Simulation summary

Compound, Symmetry, Case, Theory, Remark, Result, experiment
SnGaMg₁₄, #187, "neutral Mg vacancy (V_Mg) (next to 12 Mg), 32-site supercell, all Δμ = 0 relative to the elemental phases", PET-OMat-S (machine-learned potential), -, formation energy 0.82 eV, -
Co₆Nb₅Ta₂, #166, -, MACE-MPA-0 (machine-learned potential), without LO-TO splitting, highest zone-center phonon 267 cm-1, -
chalcopyrite AlCuTe₂, -, -, HSE06, -, computed widest gap near the Fermi level 2.173 eV; computed gap between filled and empty levels 2.173 eV, band gap 2.06 eV (approximate)
L12 SnNi₃, -, -, HSE06, -, density of states within about 0.4 eV of the Fermi level 0.523 states/eV per atom, -
Sn₃HgSbAs(010) slab, #11, film 8.2 angstroms in thickness, HISS, -, computed band gap 0.00 eV, -
Ba4PbAt4, C2/m, -, N12-SX, -, computed smallest direct gap 0.776 eV, -
In₂Pt₅(010) slab, #66, film 12.2 angstroms in thickness, r2SCAN, -, work function 4.82 eV, -
Sn₂SiGe₃, #119, -, PBEsol, -, bulk modulus 60 GPa, -
IrSr₅Ba₄, #139, "neutral Sr self-interstitial (Srᵢ), cell size N_atoms = 30", vdW-DF-cx, -, density of states within about 0.4 eV of the Fermi level 0.923 states/eV per atom, -
Ga₂PtZr(001) slab, #62, film 19.7 angstroms in thickness, HSE06, -, work function 4.05 eV, -
HgAg₂GeTeS₃, #1, -, PBE0, -, computed band gap 1.98 eV, -
Al₂Ga₂NP₃(010) slab, #8, film 5.5 angstroms in thickness, r2SCAN+SOC, -, computed smallest direct gap 0.914 eV, -
delta′-Ti₂N(101) slab, -, film 7.4 angstroms in thickness, LDA, doubtful: it includes the strain energy of another functional's geometry, surface energy 2.81 J/m2, -
ordered Si₀.₅Ge₀.₂₅Sn₀.₂₅, #25, -, optPBE-vdW, -, density of states within about 0.4 eV of the Fermi level 0.100 states/eV per atom, -
Hf₃Ge, #1, -, r2SCAN, -, lattice constant a 5.431 Å; lattice constant b 8.199 Å; lattice constant c 8.199 Å, -
LaPdCuSn2, P21/m, -, r2SCAN, -, shortest distance between two atoms 2.597 Å, -
Al₂CrTa₃C₂, #156, -, HISS, -, density of states within about 0.4 eV of the Fermi level 0.246 states/eV per atom, -
Co₂FeW, #123, "Ni substitutional on Fe (Ni_Fe), site fraction 1/8", r2SCAN+rVV10, "doubtful: the cells may be in different spin or electronic states, so their differences needn't come from the stated change", substitution energy -0.45 eV, -
Al₈Rh₂Ir, #1, "neutral Al vacancy (V_Al) (site 6 of 8), 33-site supercell, all Δμ = 0 relative to the elemental phases", PBEsol, -, formation energy 1.40 eV, -
Sc₄CSeS₂, #139, -, BEEF-vdW, -, density of states within about 0.4 eV of the Fermi level 0.398 states/eV per atom, -
IrGe₄, #15, "neutral Ir self-interstitial (Irᵢ), 30-atom simulation cell, Ir-rich chemical potentials", PBEsol, -, formation energy 0.18 eV, -
VZnGa2, -, "(100) film, about 9 Å thick, with Nb for the outermost V", PBEsol, -, computed band gap 0.00 eV, -
Ir₂Hf₂La, #139, "neutral La self-interstitial (Laᵢ), 25-site supercell, all Δμ = 0 relative to the elemental phases", LDA, doubtful: it includes the strain energy of another functional's geometry, formation energy 1.73 eV, -
CaC2-type BaO₂(100) slab, -, film 20.8 angstroms in thickness, HSE12, -, computed band gap 3.41 eV, -
CoTa₄Si(100) slab, #97, film 12.2 angstroms in thickness, HISS+SOC, doubtful: it includes the strain energy of another functional's geometry, surface energy 3.48 J/m2, -
BiZrSc, #139, -, HSE06, -, density of states within about 0.4 eV of the Fermi level 0.763 states/eV per atom, -
Ag₃Au₂Mg₄, #164, "Pd substitutional on Ag (Pd_Ag) (14-fold site), site fraction 1/12", r2SCAN, -, substitution energy -0.66 eV, -
ZnFePO5, P-1, -, PBEsol, -, largest spin moment on one atom 3.515 μB, -
Br₄ICl₃, #44, -, r2SCAN+D3(BJ), -, computed band gap 1.50 eV, -
ordered Cd₀.₇₅Zn₀.₂₅S₀.₇₅Se₀.₂₅, #38, "In substitutional on Cd (In_Cd) (next to 2 S and 2 Se), site fraction 1/12", r2SCAN, -, lattice constant a 4.100 Å; lattice constant b 8.296 Å; lattice constant c 11.69 Å; mean distance from the doped site to its 4 nearest neighbours 2.563 Å; change in volume per atom 0.909 %, -
CrScNa₂Se₄, #10, "Co substitutional on Cr (Co_Cr), site fraction 1/4", r2SCAN, doubtful, computed widest gap near the Fermi level 0.521 eV, -
GeSiC(100) slab, #119, film 5.0 angstroms in thickness, HSE06, doubtful: it includes the strain energy of another functional's geometry, surface energy 1.66 J/m2, -